First-principles data

- ordered Cs$_{0.75}$Li$_{0.25}$Pb (space group #63): DFT (PBE) volume 49 Å³ per atom
- Ba2HfSnO6 (space group I4/mmm): G0W0 with the Bethe-Salpeter equation (from r2SCAN) theoretical optical gap by G0W0 and the Bethe-Salpeter equation 5.55 eV, energy of the lowest direct exciton by G0W0 and the Bethe-Salpeter equation 5.62 eV, theoretical binding energy of the exciton that the optical gap counts 0.39 eV
- Cr$_{3}$Re$_{2}$C$_{3}$ (space group #187): r2SCAN meta-GGA largest atomic moment 0.94 μB, magnetisation 0.00 T, size of the spin polarisation at Fermi level 0.0 %, lead of parallel spins over the best other order -21 meV per magnetic atom
- BaFeTeO$_{6}$ (space group #15): r2SCAN+U (remark: the magnetic order is undecided) largest atomic moment 3.42 μB, magnetisation 0.35 T, lead of parallel spins over the best other order 0.0 meV per magnetic atom
- MgNi$_{2}$Se$_{4}$ (space group #12): r2SCAN+rVV10 formation energy -0.6 eV per atom
- Ac$_{2}$MnTcO$_{6}$ (space group #51): r2SCAN meta-GGA theoretical band gap 0.4 eV
- Na$_{2}$WTcO$_{6}$ (space group #225): r2SCAN+U net magnetic moment 0.0 μB per atom
- Mn2BrCl3 (space group P21): r2SCAN+U+rVV10 net magnetic moment 0.0 μB per atom
- CoThTe$_{3}$ (space group #63), double counting: fixed, kelvin: 600: PBEsol+DMFT at 600 K with a fixed double counting, paramagnetic paramagnet's gap by DMFT 0.0 eV, mass enhancement by DMFT 2.9, electronic heat capacity coefficient γ by DMFT, per formula unit 25.6 mJ/(mol K²), paramagnet's largest lasting local moment along one axis by DMFT 0.9 μB, largest instantaneous local moment along one axis by DMFT 1.56 μB
- Na$_{3}$Sn$_{2}$NbN$_{4}$ (space group #194): r2SCAN meta-GGA net magnetic moment 0.0 μB per atom
- KLa$_{2}$OsO$_{6}$ (space group #14): r2SCAN meta-GGA formation energy -2.6 eV per atom
- LiSbSe$_{2}$ (space group #58): r2SCAN+rVV10 net magnetic moment 0.0 μB per atom
- KNa2BN2 (space group I4/mmm): r2SCANh theoretical least direct gap 3.52 eV, density 2.28 g/cm³, energy above competing phases -37 meV/atom
- Mn3CrTe4 (space group P63/mmc): r2SCAN+rVV10 density 6.35 g/cm³, cohesive energy 3.50 eV/atom, states at Fermi level 0.17 per eV per atom
- ScNbC$_{2}$ (space group #194): r2SCAN meta-GGA volume 12 Å³ per atom
- RbSrBi (space group #129): r2SCAN meta-GGA volume 48 Å³ per atom